Q: What does AFQMC on cohesion (against r2SCAN+rVV10) give for Al<sub>3</sub>SbAs<sub>2</sub> [Imm2, #44]?
A: The auxiliary-field quantum Monte Carlo correction to the cohesive energy is -0.07 eV atom⁻¹.